DFT results

LaLuTa$_{2}$N$_{4}$O$_{2}$ [Fmm2, #42] by r²SCAN => theoretical band gap 1.38 eV
Pb$_{2}$Cu$_{2}$ZnO$_{2}$S$_{2}$ [I4/mmm, #139] by MACE-MPA-0 (machine-learned potential) => V/N 16.5 Å^3/atom